Calculated properties

Within PBEsol, vacancy-mediated zirconium diffusion on the copper sublattice in Cu (path: the lowest for long-range travel) is found to have an Em of 0.86 eV.
Vacancy-mediated iron diffusion on the lanthanum sublattice in A-type La₂O₃ (path: the lowest for long-range travel within one plane, charge -3) was studied in r2SCAN (remark: not checked against measurements), where its Em equals 1.49 eV.
Within optB86b-vdW on r2SCAN geometries, vacancy-assisted tantalum migration in WSi₂ (I4/mmm) (substituting for W, as a complex with a vacant W site) (remark: not checked against measurements; a structure wasn't relaxed in its final electronic state; an upper bound; activation energies built on it missed their lab check) is found to have a migration energy in the (001) plane of 6.69 eV, an upper bound on the barrier to 3D long-range migration, Em of 9.40 eV and a highest saddle-point energy for solute jumps, relative to the most stable solute–vacancy pair of 6.24 eV.
Mgᵢ diffusion in m-ZrO₂ (path: the lowest for long-range travel, charge +2) was studied in PBEsol (remark: not checked against measurements), where its Em equals 2.50 eV.
Vacancy-assisted iron migration in AlRu (Pm-3m) (substituting for Al, as a complex with a vacant Al site) was studied in optB86b-vdW on r2SCAN geometries (remark: not checked against measurements; activation energies built on it missed their lab check), where its activation energy for migration in three dimensions equals 3.74 eV and its highest saddle-point energy for solute jumps, relative to the most stable solute–vacancy pair equals 3.74 eV.
Vacancy-assisted cobalt migration in W (Im-3m) (substituting for W, as a complex with a vacant W site) was studied in optB86b-vdW on r2SCAN geometries (remark: not checked against measurements), where its activation energy for migration in three dimensions equals 1.61 eV, its highest saddle-point energy for solute jumps, relative to the most stable solute–vacancy pair equals 0.60 eV and its impurity–vacancy binding energy (positive if attractive) equals 0.19 eV.
Within PBEsol, Al vacancy in Al5Mo (R-3c) (remark: the same calculation in r2SCAN missed its lab check on diffusion in compounds) is found to have a migration barrier perpendicular to the c axis of 0.47 eV, a sum of defect formation energy and basal-plane migration barrier, stoichiometric crystal at 300 °C of 1.37 eV, a migration barrier along c of 0.64 eV and a Q∥c (formation plus migration), stoichiometric crystal at 300 °C of 1.54 eV.
A rhenium vacancy defect in ReAl₆ (Cmcm) was studied in PBEsol (remark: the same calculation in r2SCAN missed its lab check on diffusion in compounds; a lower path may exist; may not be converged with the cell's size), where its a-axis diffusion barrier equals 4.13 eV, its sum of defect formation energy and migration barrier along a, stoichiometric crystal at 300 °C equals 5.35 eV, its b-axis migration barrier equals 4.13 eV, its activation energy for diffusion along b (formation + migration), stoichiometric crystal at 300 °C equals 5.35 eV, its migration barrier along c equals 4.27 eV and its Q∥c (formation plus migration), stoichiometric crystal at 300 °C equals 5.50 eV.
Within HSE06, Ruᵢ diffusion in BN (F-43m) (path: the lowest for long-range travel, charge +1) (remark: not checked against measurements) is found to have an Em of 2.27 eV.
Within RPBE, diffusion of the Si vacancy in bulk Pnma NiSi (remark: the same calculation in r2SCAN missed its lab check) is found to have a migration energy barrier of 0.88 eV.
Within PBEsol, Hfᵢ diffusion in cubic diamond (C) (path: the lowest for long-range travel, charge 0) is found to have an Em of 3.35 eV.
Al migration by the vacancy mechanism in Ta2AlC (P63/mmc) (self-diffusion) was studied in PBEsol on r2SCAN geometries (remark: not checked against measurements; activation energies built on it missed their lab check), where its migration energy in the (001) plane equals 0.69 eV.
Within optB86b-vdW on r2SCAN geometries, vacancy-assisted ruthenium migration in Os (P6₃/mmc) (substituting for Os, as a complex with a vacant Os site) (remark: not checked against measurements) is found to have a migration energy in the (001) plane of 3.09 eV, an upper bound on the barrier to 3D long-range migration, Em of 3.23 eV, a highest saddle-point energy for solute jumps, relative to the most stable solute–vacancy pair of 2.83 eV and an impurity–vacancy binding energy (positive if attractive) of 0.04 eV.
diffusion of the Si self-interstitial in bulk C11b MoSi2 was studied in r2SCAN (remark: not checked against measurements), where its migration energy barrier equals 0.42 eV.
Within HSE06, Be migration by the interstitial mechanism in 4H-SiC (P63mc) (path: the lowest for long-range travel within one plane, charge +2) (remark: not checked against measurements) is found to have an Em of 2.00 eV, a migration volume ΔVm = ∂Em/∂P of 2.5 Å^3, a strain derivative of the migration barrier for biaxial strain in the (001) plane (tensile positive) of -18 meV/%, a minimum strain derivative of the migration barrier over orientations, uniaxial stress along [100] (tensile strain positive) of -17 meV/% and a (∂Em/∂ε)_max over orientations, uniaxial stress along [100], tension positive of -3 meV/%.
Within PBEsol on r2SCAN geometries, Gaᵢ diffusion in TiSi₂ (Fddd) (c > b > a) (remark: not checked against measurements) is found to have a migration energy along [100] of 0.46 eV, an activation energy for migration in three dimensions of 0.51 eV, a highest saddle-point energy along the Ga diffusion path relative to bulk Ga of 3.34 eV, an energy of the true interstitial relative to the lowest-energy configuration, in which it occupies a host site of 0.16 eV and an interstitial migration energy Em along a path that never takes a substitutional site of 0.35 eV.
the Ru vacancy on hcp Ru(11-20) (ideal cut) was studied in PBEsol (remark: the same calculation in r2SCAN missed its lab check on pure metals' adatoms; uses lower magnetic states in which it wasn't relaxed; this ideal face wouldn't be stable in equilibrium), where its migration barrier along [001] equals 0.87 eV, its diffusion activation energy EA ∥ [001] (formation plus migration) equals 1.13 eV, its migration barrier across [001] equals 1.57 eV and its Q (E_form + E_mig, diffusion ⊥ [001]) equals 1.83 eV.
the iridium interstitial migrating along the Σ5 (310)[001] symmetric tilt boundary in a bicrystal of CsCl-type IrAl was studied in PBEsol (remark: not checked against measurements; a path might leave an antisite behind; may depend on the cell's width), where its migration barrier along [1-30] equals 4.52 eV, its minimum migration barrier over directions, relative to the bulk value equals 1.61 eV and its migration barrier in the easiest direction minus the bulk's, plus the segregation energy equals -5.88 eV.
Within RPBE, an adsorbed Al atom on Al-terminated RhAl(210) (CsCl structure) (without reconstruction, thermodynamically most stable termination) (remark: the same calculation in r2SCAN missed its lab check on pure metals' adatoms) is found to have a migration barrier along [001] of 0.23 eV, a total activation energy of diffusion (E_form + E_mig) in the [001] direction, stoichiometric crystal at 300 °C of 1.44 eV, a migration barrier across [001] of 1.00 eV and an E_f + Em, diffusion ⊥ [001], stoichiometric, 300 °C of 2.21 eV.
Within RPBE on r2SCAN geometries, Niᵢ diffusion in ZrB₂ (P6/mmm) (remark: not checked against measurements) is found to have a migration energy in the (001) plane of 1.79 eV, an activation energy for migration in three dimensions of 1.99 eV, an energy of the true interstitial relative to the lowest-energy configuration, in which it occupies a host site of 1.42 eV and an interstitial migration energy Em along a path that never takes a substitutional site of 0.37 eV.
Cuᵢ diffusion in HfB₂ (P6/mmm) was studied in HSE06 on r2SCAN geometries (remark: not checked against measurements; a hybrid on so coarse a k-mesh is unreliable in a metal), where its migration energy in the (001) plane equals 2.80 eV.
Within PBEsol, Cu vacancy in CuAl (C2/m) (cell with β = 125°) (remark: the same calculation in r2SCAN missed its lab check on diffusion in compounds) is found to have an a-axis diffusion barrier of 1.33 eV, a sum of defect formation energy and migration barrier along a, stoichiometric crystal at 300 °C of 1.71 eV, a b-axis migration barrier of 1.33 eV and an activation energy for diffusion along b (formation + migration), stoichiometric crystal at 300 °C of 1.71 eV.
Within r2SCAN, the Al vacancy on Al-terminated L12 Al3Zr(110) (ideal cut, lowest-energy termination) (remark: this method missed its lab check on pure metals' adatoms) is found to have a migration barrier along [001] of 0.98 eV, a total activation energy of diffusion (E_form + E_mig) in the [001] direction, stoichiometric crystal at 300 °C of 1.36 eV, a migration barrier across [001] of 1.13 eV and an E_f + Em, diffusion ⊥ [001], stoichiometric, 300 °C of 1.51 eV.
Within r2SCAN, diffusion of the Al vacancy in bulk corundum Al2O3 (charge -3) (remark: not checked against measurements; no finite-size charge correction) is found to have a migration energy barrier of 2.20 eV.
Within PBEsol, diffusion of the Co self-interstitial in bulk B20 CoSi (remark: the same calculation in r2SCAN missed its lab check; not relaxed in its magnetic state) is found to have a migration energy barrier of 1.29 eV.
Ta migration by the vacancy mechanism in TiAl3 (I4/mmm) (on Al's site, paired with a vacancy of Al) was studied in PBEsol on r2SCAN geometries (remark: not checked against measurements; a lower, disordered structure isn't counted; an upper bound; activation energies built on it missed their lab check), where its migration energy in the (001) plane equals 1.33 eV, its upper bound on the barrier to 3D long-range migration, Em equals 1.82 eV and its highest saddle-point energy for solute jumps, relative to the most stable solute–vacancy pair equals 0.87 eV.
Within r2SCAN, Cuᵢ diffusion in Ti₂N (P4₂/mnm) (remark: not checked against measurements) is found to have a migration energy along [001] of 0.32 eV, an activation energy for migration in three dimensions of 2.79 eV and a highest saddle-point energy along the Cu diffusion path relative to bulk Cu of 3.71 eV.
Cᵢ diffusion in rhombohedral AlLaO₃ (R-3c) (path: the lowest for long-range travel within one plane, charge +4) was studied in r2SCAN (remark: not checked against measurements), where its Em equals 2.03 eV.
diffusion of the N vacancy along the (11-22) twin boundary in WC-type TaN was studied in RPBE (remark: not checked against measurements), where its migration barrier along [1-100] equals 2.31 eV, its migration barrier along [11-2-3] equals 2.23 eV, its minimum migration barrier over directions, relative to the bulk value equals -1.53 eV and its migration barrier in the easiest direction minus the bulk's, plus the segregation energy equals -2.92 eV.
Within RPBE on r2SCAN geometries, vacancy-assisted aluminum migration in NbC (Fm-3m) (substituting for C, as a complex with a vacant C site) (remark: not checked against measurements; the ideal crystal is unstable in this method; activation energies built on it missed their lab check) is found to have an activation energy for migration in three dimensions of 1.86 eV and a highest saddle-point energy for solute jumps, relative to the most stable solute–vacancy pair of 1.58 eV.
Within PBEsol on r2SCAN geometries, vacancy-assisted cobalt migration in Nb₂N (P-31m) (substituting for Nb, as a complex with a vacant Nb site) (remark: not checked against measurements; a lower path may be missing; activation energies built on it missed their lab check) is found to have a migration energy in the (001) plane of 2.82 eV, an upper bound on the barrier to 3D long-range migration, Em of 3.22 eV and a highest saddle-point energy for solute jumps, relative to the most stable solute–vacancy pair of 2.16 eV.
Within RPBE, the Al adatom on Li-terminated L12 Al3Li(100) (lowest-energy surface reconstruction found within the (1×1) cell) (remark: the same calculation in r2SCAN missed its lab check on pure metals' adatoms; its lowest form is Al on Li's site plus Li adatom; may not be converged with the cell's size; this form of the face wouldn't be stable in equilibrium) is found to have an activation energy for migration of 0.27 eV, a total activation energy of diffusion (E_form + E_mig), stoichiometric crystal at 300 °C of 0.49 eV and a saddle-point energy relative to the unreconstructed defect of 0.17 eV.